Calculated properties

| Formula | Symmetry | Case | Theory | Remark | Result |
|---|---|---|---|---|---|
| a free-standing (-111) film of 6 cation layers cut from monoclinic (P21/c) HfO2 | - | bare, doped with 2 Dy for Hf and 1 O vacancy per 44 Å² cell, dopants in the second cation layer | r2SCAN+rVV10 | not checked against measurements; includes a move of the O vacancy to the surface; the k-mesh can miss a band edge; 4f levels left out | electron affinity Eea of the film face nearer the dopant atoms 2.14 eV; theoretical bandgap energy (counting any surface states) 4.30 eV |
| MoC | No. 187 | osmium diffusion via vacancies, Mo sublattice, paired with V_Mo, rich limits at the elemental references or the onset of spontaneous vacancy formation, other compounds not considered | RPBE on r2SCAN geometries | the same calculation in r2SCAN missed its lab check; diffusion in real samples may be far faster | Ea for diffusion, equilibrium cv, Mo-rich 8.59 eV; Ea for diffusion, equilibrium cv, C-rich 8.23 eV |
| a-Ga-Zn-O (cation ratio Ga:Zn = 2:1) | - | O atom (bonded to 2 Ga and 1 Zn; 3.70 Å from the defect) at interstitial H (charge -1; as a hydroxyl; nearest metals Ga at 2.2 Å, Ga at 2.2 Å, Zn at 2.4 Å, Ga at 2.9 Å and Ga at 3.1 Å) | LAK on r2SCAN geometries | such values missed their lab check; a learned potential made the glass; metals trap two of the electrons | C_Q(¹⁷O) 4.84 MHz |
| MoCl4-then-SiH3CH3 thermal ALD of MoSi2 on Mo/Si-terminated tetragonal MoSi2 (110) | - | doses: 10 Pa for 2 s then 100 Pa for 10 s, with 5 s purges | a mean-field microkinetic model on optB88-vdW//rev-vdW-DF2 (worse than guessing on published processes) | this model missed its lab check; saturation is unsure, as dense layers rebuild the surface; no growth of MoSi2, with solid C favoured; that may be false, as this functional puts deposition too far uphill | net number of Mo atoms deposited per unit area per cycle at 400 °C 0.00 atoms/nm²; net number of Si atoms deposited per unit area per cycle at 400 °C 0.00 atoms/nm² |
| Al3Ir | No. 194 | unsupported 0.83-nm-thick nanosheet with (10-10) faces, made, thickness 7 atomic layers, two Al-terminated surfaces, T = 300 K, I ∥ [1-210] | RPBE on rescaled r2SCAN geometries | not checked against measurements | ballistic-limit G/W 3.64 G₀/nm; ballistic conductance normalised to cross-sectional area 0.335 ×10¹⁵ S/m²; ballistic G/A as a fraction of the bulk value 1.29; conductivity relative to bulk at the same constant relaxation time 1.47 |
| 4H-SiC | - | Cl_C-P_C pair, ground-state configuration in each charge state | HSE06 hybrid DFT | not checked against measurements | defect relaxation volume for q = 0 25.8 Å^3; slope of the defect formation energy versus biaxial strain in the (001) plane (tensile positive) for charge state 0 -685 meV/%; minimum ∂E_form/∂ε over orientations, uniaxial tension along [100] with lateral relaxation, charge state 0 -292 meV/%; strain sensitivity of the defect formation energy under [100] uniaxial tensile stress, signed maximum over orientations (q = 0) -228 meV/% |
| ferroelectric orthorhombic HfO2 | - | F_O-Ti_Hf pair, charge +2, spin 1/2, on the O site with 3 Hf at a mean 2.10 Å, about C1 symmetry, nucleus: Hf with 7 O at 2.11 to 2.22 Å, 2.16 Å from the atom with the most spin | r2SCAN on HSE06 geometries | hardly checked against measurements for such a metal; the electron may be partly the host's own; the isotropic part lacks core polarization | A_iso(¹⁷⁷Hf) -15.6 MHz; dipolar ¹⁷⁷Hf hyperfine coupling constant T (A∥ = a_iso + 2T) -0.52 MHz |
| one V atom on free-standing monolayer 1H-MoTe2 with O in place of one Te of the upper face | - | where it lands from below | r2SCAN+rVV10 | - | net atomic charge of V from Bader analysis 0.80 e; site-projected moment of V (Hirshfeld scheme) 3.31 Bohr magnetons; total magnetisation 5 Bohr magnetons; minimum V–Te distance 2.59 Å; minimum V–Mo distance 3.13 Å |